r2SCAN on HSE06 geometries run on 4H-silicon carbide (#186), H–H complex (H_i–H_i), 4H polytype, charge -1, spin 1/2, about C1 symmetry, nucleus: Si with 4 C at 1.89 to 1.90 Å and 1 H at 1.90 Å, 1.9 Å from the atom with the most spin (remark: this charge is never the stable one; the isotropic part lacks core polarization) finished: isotropic part of the ²⁹Si hyperfine tensor = -46.2 MHz, ²⁹Si anisotropic hyperfine parameter b (with A∥ = a + 2b) = 1.41 MHz
HSE06 run on diamond cubic Si (Fd-3m), Au on Si's site, charge 0, spin 1/2, about C1 symmetry, nucleus: Si with 3 Si at 2.33 to 2.36 Å and 1 Au at 2.44 Å, with the most spin (remark: not the lowest state that a search found; the ground state is unsure; the isotropic part lacks core polarization) finished: isotropic part of the ²⁹Si hyperfine tensor = -99.5 MHz, ²⁹Si anisotropic hyperfine parameter b (with A∥ = a + 2b) = -26.9 MHz